First-principles data

According to HSE06+D3(BJ), an O vacancy near the interface of amorphous SiO2 on monolayer MoS2 (3.5 Å into the amorphous SiO2 from interface 2, at a site bonded to 2 Si) (remark: one site in one model) has a M_tot (spin) for charge state +2 of 0.00 μ_B and a shortest distance between Si atoms on opposite sides of the vacancy, charge state +2 of 4.84 angstrom. According to r2SCAN+rVV10, a short-circuited VN(111)/Hf₀.₅Zr₀.₅O₂(001)/VN(111) capacitor with a polar Pca2_1 film and V-terminated electrodes (8 cation planes thick, ordered alloy, rock-salt VN strained to fit the film, abrupt single-domain model, polarization counted from cubic fluorite, polarized from bottom to top, with one O moved from the film's outermost layer into the electrode at the top interface, one per 79 Å², neutral cell) (remark: not checked against measurements; an electrode reconstructed; the vacancy moved or changed its form; the defect may be spread over several sites) has a Bader electron transfer ΔN (defect → bottom-electrode atoms) of 0.02, a defect-induced Bader electron gain of the top electrode's own atoms of 0.15, a q_Bader of the moved O of -1.33 e and a penetration depth of the moved O into the electrode, measured from its first metal plane of 1.16 angstrom.